Pd3Se4 (palladium selenide) (C2/m, monoclinic), (110) surface plane, 10.9 Å film by DFT-r2SCAN → surface energy 0.49 J/m2
TiTaMo2 intermetallic (Cmcm, orthorhombic), (001) surface plane, 9.0 Å film by DFT-r2SCAN → surface energy 2.48 J/m2
Pt8In intermetallic (I4/mmm, tetragonal), (100) surface plane, 4.2 Å film by MACE-MPA-0 (machine-learned potential) → surface energy 1.94 J/m2
IrSbAs (P2_1/c, monoclinic), (010) surface plane, 9.5 Å film by DFT-PBEsol → surface energy 1.39 J/m2
Hf2Ni4ZnGa (P-3m1), (10-10) surface, 10.5 Å film by PET-OMat-S (machine-learned potential) → surface energy 2.27 J/m2
RuPt2 (I4/mmm), (001) surface, 5.8 Å film by DFT-r2SCAN → surface energy 1.82 J/m2
IrCo (R-3m), (10-11) surface, 6.8 Å film by HSE12 (remark: doubtful: it includes the strain energy of another functional's geometry) → surface energy 2.25 J/m2
ScBiS2 (scandium bismuth sulfide) (C2/c, monoclinic), (010) surface plane, 5.5 Å film by DFT-PBEsol → surface energy 0.64 J/m2
MoMn2Al intermetallic (Fm-3m, cubic), (110) surface plane, 4.1 Å film by DFT-PBEsol (remark: doubtful) → surface energy 2.62 J/m2
In3Ga2AsSb4 (Imm2, orthorhombic), (100) surface plane, 8.9 Å film by r2SCAN+D4 → surface energy 0.58 J/m2
PtAl3 intermetallic (Pnma, orthorhombic), (010) surface plane, 11.5 Å film by DFT-r2SCAN → surface energy 1.54 J/m2
Al2AsSb (P3m1, trigonal), (11-20) surface plane, 10.4 Å film by DFT-PBEsol → surface energy 0.56 J/m2
Ba2SrCl6 (barium strontium chloride) (Immm, orthorhombic), (100) surface plane, 10.1 Å film by HISS (remark: doubtful: it includes the strain energy of another functional's geometry) → surface energy 0.27 J/m2
RuPtNi2 (P4/mmm), (110) surface, 9.3 Å film by DFT-PBEsol → surface energy 2.69 J/m2
Fe2Ga3 (P-3m1), (0001) surface, 4.9 Å film by DFT-r2SCAN → surface energy 1.69 J/m2
MnFe2Ni2 intermetallic (R-3m, rhombohedral), (0001) surface plane, 4.0 Å film by DFT-HSE06 (remark: doubtful: it includes the strain energy of another functional's geometry) → surface energy 1.72 J/m2
CdZn4Te5 (Cm), (010) surface, 8.7 Å film by r2SCAN+D4 → surface energy 0.38 J/m2
BaAuIn2Si (barium gold indium silicide) (I4mm, tetragonal), (100) surface plane, 9.2 Å film by r2SCAN+SOC (remark: doubtful: it includes the strain energy of another functional's geometry) → surface energy 0.71 J/m2
CaAgCuSi2 (calcium silver copper silicide) (I-4m2, tetragonal), (100) surface plane, 8.2 Å film by DFT-r2SCAN → surface energy 1.17 J/m2
LaYPt2 intermetallic (Amm2, orthorhombic), (010) surface plane, 11.5 Å film by DFT-PBEsol → surface energy 1.31 J/m2
PtGeSb (P21/c), (001) surface, 11.7 Å film by DFT (LDA) (remark: doubtful: it includes the strain energy of another functional's geometry) → surface energy 1.17 J/m2
ScNiP (scandium nickel phosphide) (Pnma, orthorhombic), (010) surface plane, 7.4 Å film by DFT-PBEsol → surface energy 2.17 J/m2
MgAu2Bi intermetallic (P4/mmm, tetragonal), (110) surface plane, 4.8 Å film by PET-OMat-S (machine-learned potential) → surface energy 0.53 J/m2
Mn2IrAl (F-43m), (110) surface, 8.3 Å film by MACE-MPA-0 (machine-learned potential) → surface energy 1.91 J/m2
Hf5Co4Zn (P4/mmm), (110) surface, 8.9 Å film by MACE-MPA-0 (machine-learned potential) → surface energy 1.59 J/m2
β-Nb2C (P-31m), (11-20) surface, 5.4 Å film by GAM (remark: doubtful: it includes the strain energy of another functional's geometry) → surface energy 3.27 J/m2
AuCuSn3 intermetallic (P-1, triclinic), (100) surface plane, 7.7 Å film by PET-OMat-S (machine-learned potential) → surface energy 0.46 J/m2
Mg3Y3IrZn2 intermetallic (P-62m, hexagonal), (10-10) surface plane, 6.2 Å film by optB88-vdW (remark: doubtful: it includes the strain energy of another functional's geometry) → surface energy 1.15 J/m2
Mg2Ni3P (magnesium nickel phosphide) (P6_3/mmc, hexagonal), (10-10) surface plane, 4.2 Å film by DFT-PBEsol → surface energy 1.74 J/m2
Pd6Zn2B (palladium zinc boride) (Fm-3m, cubic), (111) surface plane, 18.3 Å film by WC (remark: doubtful: it includes the strain energy of another functional's geometry) → surface energy 1.60 J/m2
palladium silicide (Fm-3m, cubic), (110) surface plane, 12.0 Å film by vdW-DF3-opt2 (remark: doubtful: it includes the strain energy of another functional's geometry) → surface energy 1.36 J/m2
CaBi2O4 (calcium bismuth oxide) (C2/m, monoclinic), (110) surface plane, 13.3 Å film by DFT-HSE06 → surface energy 0.55 J/m2